Computed values

With HSE06 ΔSCF on r²SCAN+rVV10 geometries, we obtain for a surface Al atom (bonded to 4 O; 2.4 Å below the adsorbate-free surface's top heavy atom) beside intact adsorbed BCl3 on bare amorphous Al2O3 (coverage 0.90 per nm²) (remark: its lab check passed, but had no case like this; one small patch, and a learned potential made the glass; at best metastable, as a reacted form is lower; a bond of the surface opens) a core-level Al 2p3/2 binding-energy shift (relative to the substrate's own line) of 0.22 eV.